Simulation summary

* wurtzite aluminium nitride, H_i, charge -1: r2SCAN meta-GGA (remark: such values missed their lab check, which had only other elements) Al 2p ΔBE (initial state, defective minus perfect crystal, 3-atom average at 1.7 Å from the defect center) -0.61 eV, Al 2p ΔBE (initial state, defective minus perfect crystal, 3-atom average at 2.6 Å from the defect center) -0.42 eV, Al 2p ΔBE (initial state, defective minus perfect crystal, 3-atom average at 3.6 Å from the defect center) -0.56 eV
* alpha-aluminium oxide, W_i, charge 0: r2SCAN meta-GGA (remark: such values missed their lab check, which had only other elements) Al 2p ΔBE (initial state, defective minus perfect crystal, 2-atom average at 2.2 Å from the defect center) -0.43 eV, Al 2p ΔBE (initial state, defective minus perfect crystal, 6-atom average at 2.8 Å from the defect center) -0.08 eV, Al 2p ΔBE (initial state, defective minus perfect crystal, 2-atom average at 4.7 Å from the defect center) 0.38 eV